{"formula": "α-quartz SiO2(10-10) with 7.6 vicinal silanols per nm²", "case": "etch step (*O)3SiF + H2O(g) → (*O)2SiF(OH) + *OH (H2O breaking the Si-O back bond), 1.31 nm² cell", "xc": "transition-state theory on rev-vdW-DF2//r²SCAN+rVV10", "remark": "r2SCAN+rVV10 missed its lab check on barriers", "log10 of the rate of crossing the barrier in s⁻¹ (from the gas at 1 Torr, per free site, 250 °C)": -5.5, "log10 of the rate of crossing the barrier in s⁻¹ (from the gas at 1 Torr, per free site, 600 °C)": -2.6, "log10 of the rate constant of crossing the barrier in s⁻¹ (from the adsorbed state, 25 °C)": -11.6, "log10 of the rate constant of crossing the barrier in s⁻¹ (from the adsorbed state, 250 °C)": -1.5, "log10 of the rate constant of crossing the barrier in s⁻¹ (from the adsorbed state, 600 °C)": 3.8}